With PBE0@PBE, we obtain for GeO6Si2 (space group #21) (ε_[010] = +2%, uniaxial) a calculated band gap of 7.28 eV.
Calculations on Al2S3 (space group R-3c) with HSE06@PBE yield a calculated band gap of 3.39 eV. In experiments on Al2S3 (P61), the band gap is 4.1 eV.
Calculations on CGe (space group #194) with DFT (LDA) yield a calculated band gap of 0.28 eV.
Calculations on wurtzite AlP with hybrid DFT (HSE06) yield a calculated band gap of 2.86 eV. Experiment gives AlP (cubic, F-43m) a band gap of 2.4 eV (298 K).
With HSE06@PBE, we obtain for a sheet of Bi2Te3 a calculated band gap of 1.39 eV.
Calculations on S2Si (space group #14) (biaxially strained by +0.5% in the (100) plane) with B3LYP yield a calculated band gap of 4.46 eV.
Calculations on Pt2SnZn (space group #216) (pressure: 16 GPa) with DFT (r2SCAN) yield a calculated band gap of 0.00 eV.
With DFT-PBE, we obtain for Cl8HfTi (space group #3) a calculated band gap of 2.28 eV.
With DFT-PBEsol, we obtain for tetragonal HfO2 a calculated band gap of 4.59 eV. Experiment gives HfO2 (phase not stated) a band gap of 5.8 eV.
Calculations on NbO8Si2Y (space group #119) with DFT-PBEsol yield a calculated band gap of 2.58 eV.
Calculations on InGaAlAs3 (space group P3m1) with GW (G0W0 from PBE) yield a calculated band gap of 0.90 eV.
Calculations on Te2Zr (space group #164) (biaxially strained by -2% in the (0001) plane) with LDA+SOC yield a calculated band gap of 0.00 eV.